Calculated properties

optB88-vdW predicts that a two-dimensional structure of AsNi$_{5}$Te$_{2}$ in I4/mmm (3 layers) has a work function of 4.3 eV. PBEsol gives a (001)-oriented GeHfTa surface in I4/mmm (14.6 Å film) a work function of 3.3 eV. r2SCAN gives a (100)-oriented AlZn$_{7}$ surface in I4/mmm (5.8 Å film) a work function of 4.4 eV. r2SCAN predicts that a (010)-oriented Cu$_{4}$Pd surface in C2/m (5.5 Å film) (remark: doubtful) has a work function of 4.6 eV. r2SCAN predicts that the (11-20) surface of Fe3Co2Ni in P3m1 (4.9 Å film) (remark: not the ground state) has a work function of 4.2 eV. rev-vdW-DF2 gives the (110) surface of MoMnFeAl in F-43m (4.1 Å film) a work function of 5.0 eV. PBEsol gives a (001)-oriented scheelite EuO$_{4}$V surface (11.3 Å film) a work function of 6.8 eV. LDA gives a (101)-oriented CoPtZr$_{4}$ surface in P4/mcc (6.2 Å film) a work function of 3.3 eV. LDA gives a (100)-oriented Cu$_{2}$In$_{2}$Sb surface in C2/m (12.9 Å film) a work function of 4.3 eV. PBEsol predicts that a (001)-oriented PtSn$_{2}$ surface in P2$_{1}$/c (12.0 Å film) has a work function of 4.4 eV. PBEsol predicts that a (110)-oriented AuGeLa$_{2}$ surface in Fm-3m (5.3 Å film) has a work function of 2.8 eV. HSE06 gives a (110)-oriented Ag$_{3}$RuSc$_{4}$ surface in P4/mmm (6.9 Å film) a work function of 3.6 eV. PBEsol predicts that the (110) surface of Nb4WMo5 in P4/mmm (9.0 Å film) has a work function of 4.5 eV. r2SCAN predicts that the (11-20) surface of CuSnSb in P3m1 (8.1 Å film) has a work function of 4.5 eV. PBEsol predicts that the (010) surface of FeP4 in C2221 (10.1 Å film) has a work function of 4.5 eV. PBEsol predicts that a (100)-oriented Co$_{4}$GaMn$_{3}$ surface in I4/mmm (7.9 Å film) has a work function of 4.8 eV. HSE12 gives a (110)-oriented Au$_{2}$MoNi surface in P4mm (3.9 Å film) a work function of 4.8 eV. HSEsol predicts that a (110)-oriented N$_{5}$Nb$_{2}$Ti$_{2}$Zr surface in I4mm (6.5 Å film) has a work function of 2.8 eV. TM predicts that a (100)-oriented As$_{2}$Ir$_{2}$Sr surface in I4/mmm (8.1 Å film) has a work function of 3.8 eV. HSEsol predicts that a (101)-oriented CaNi$_{4}$Sn$_{2}$ surface in I4/mcm (5.4 Å film) has a work function of 3.9 eV. PBEsol predicts that the (110) surface of Sc4AuGa3 in P4/mmm (9.4 Å film) has a work function of 3.9 eV. PBEsol predicts that a (001)-oriented Hf$_{2}$Ir surface in I4/mmm (20.8 Å film) has a work function of 4.2 eV. r²SCAN+SOC gives the (010) surface of InAuAs2 in C2/m (7.4 Å film) a work function of 4.6 eV. HISS gives a (101)-oriented Ga$_{4}$LaTi$_{2}$ surface in I4/mmm (12.7 Å film) a work function of 4.4 eV.